WSb2O6 in P-1, (001) surface by DFT (r2SCAN) => surface energy γ 0.38 J/m²
Ga2V3O8 in Cmce by hybrid DFT (HSE06) => calculated direct band gap 1.05 eV
monoclinic InTa3O9 in P21/m, monoclinic, Zr-on-In substitution (Zr_In) by the study of a defect in HSE06 (with r2SCAN's lattice and size correction) => EC − ED (HSE06) 0.05 eV, HSE06 energy separation between the deepest defect level and the nearest band edge 0.05 eV
hexagonal Hf5Ga3 in P63/mcm, hexagonal by r2SCAN+rVV10 (remark: the magnetic order is undecided) => net magnetic moment μ 0.10 μ_B/atom
monoclinic Mg2PtGe2(110) slab in C2/m, monoclinic by DFT (r2SCAN) => surface energy γ 0.93 J/m²
Ho5Tl4 in P63/mcm, (10-10) surface by DFT (PBEsol) => surface energy γ 1.10 J/m²
monoclinic Sr4Ir3O10 in P21/c, monoclinic by DFT (r2SCAN) => shear elastic modulus 42 GPa, E 113 GPa
orthorhombic Ca3Sn2O7 in Cmc21, orthorhombic, neutral O monovacancy (V_O), O-rich by DFT (r2SCAN) => formation enthalpy 4.77 eV
rhombohedral NaInSe2 in R-3m, rhombohedral by hybrid DFT (HSE06) => calculated energy gap 1.88 eV
double perovskite Ba2NiMoO6, neutral O monovacancy (V_O) by r2SCAN+U => vacancy-induced change in total magnetic moment 2 μB
trigonal Sb3Te2 in P-3m1, trigonal by DFT (PBEsol) => crystallographic density Dx 6.67 g/cm3, formation energy with respect to competing phases 3 meV/atom, DOS at the Fermi level 0.05 per eV per atom
monoclinic Zn12WMo11O48 in C2, monoclinic by r2SCANh => calculated energy gap 3.44 eV
monoclinic Mg2NiO3 in C2/m, monoclinic by r2SCAN+U+rVV10 => crystallographic density Dx 4.69 g/cm3, formation energy with respect to competing phases 8 meV/atom
tetragonal CaFe2Si2 in I4/mmm, tetragonal by DFT (r2SCAN) => largest site-resolved magnetic moment 2.35 μB, spontaneous magnetization 0.00 T, magnitude of the spin polarization at the Fermi level 0.00 %, energy of the lowest non-ferromagnetic order relative to the ferromagnetic state -7 meV per magnetic atom
Ga2Te3 in Cc by DFT (r2SCAN) => calculated direct band gap 1.20 eV
monoclinic ordered Sr0.5Ca0.5Al2O4 in P21, monoclinic by G0W0 with spin-orbit coupling => calculated energy gap 7.32 eV